an N vacancy with added O near the interface of Si3N4 on the polar faces of Al0.25Ga0.75N, 3.9 Å into the Al0.25Ga0.75N from interface 1, the metal face, (0001), of Al0.25Ga0.75N against Si3N4 by DFT-HSE06 (remark: one site in one model; not checked against measurements) => passivation energy referenced to molecular O₂ (negative = exothermic, E_F at mid-gap of Al₀.₂₅Ga₀.₇₅N) -5.08 eV, passivation reaction energy (negative if exothermic) from H2O, releasing H2 (Fermi level at mid-gap of Al0.25Ga0.75N) -2.47 eV
a Si dangling bond (backed by two N and one O) with added O near the interface of Si4O5N2 on Si(001), 4.1 Å into the amorphous Si4O5N2 from interface 1 by DFT-HSE06 (remark: one site in one model; the site was built around H, so may be tight; a lower structure may be missing; the passivant also bonds to other atoms; its rebonding leaves an atom further out short of a bond; not checked against measurements) => energy of passivation with O₂ molecules as the source or sink of atoms (E_F midway between the Si VBM and CBM, negative if exothermic) -3.66 eV, passivation energy ΔE_pass with H₂O as precursor and H₂ as by-product (negative = exothermic), E_F at midgap of Si -1.05 eV
an N vacancy with added O near the interface of SiO2 on Si3N4, 0.7 Å into the amorphous Si3N4 from interface 1 by HISS (remark: one site in one model; the defect moves or rebonds away from this site; not checked against measurements) => ΔE of the passivation reaction with O₂ molecules as reference, E_F = midgap of a-Si₃N₄ (ΔE < 0 exothermic) -5.46 eV, E_pass for H₂O passivation with H₂ evolution, negative if exothermic, E_F = midgap of amorphous Si₃N₄ -2.70 eV
Ga dangling bond with N_3 back-bonding and an added O, near the Si₃N₄/GaN interface on the polar faces, 0.6 Å deep in GaN, interface 1, Ga-face (0001) GaN/Si₃N₄ by DFT-HSE06 (remark: one site in one model; the site was built around H, so may be tight; a lower structure may be missing; the passivant also bonds to other atoms; not checked against measurements) => passivation energy referenced to molecular O₂ (negative = exothermic, E_F at mid-gap of GaN) -2.68 eV, passivation reaction energy (negative if exothermic) from H2O, releasing H2 (Fermi level at mid-gap of GaN) -0.07 eV